freestanding Hf0.5Zr0.5O2 membrane with (001) faces and 6 cation layers, derived from the monoclinic P21/c polymorph, Hf and Zr alternating by plane, 2×1 in-plane cell, bare surfaces, substitutional Lu on Hf (2) and O vacancies (1) per 53 Å² cell, dopants in the outermost cation layer at the face with the lower undoped vacuum level by r2SCAN+rVV10 (remark: not checked against measurements) => solution energy of Lu taking up bixbyite Lu2O3 and giving off monoclinic HfO2 -0.040 eV per Lu, change in the vacuum-level step ΔE_vac due to doping (high-E_vac minus low-E_vac surface, labeled before doping) 0.40 eV
unsupported (0001) film of hexagonal (P-3m1) La2O3, 6 cation layers thick, indexed on a 3.9 × 3.9 × 6.1 Å cell, 2×2 supercell, clean, 1 Lu substituting for La per 53 Å² cell in the outermost cation layer by one-shot HSE06 on r2SCAN+rVV10 orbitals and geometries (remark: not checked against measurements) => solution energy (taking up bixbyite Lu2O3 and giving off hexagonal La2O3) 1.151 eV per Lu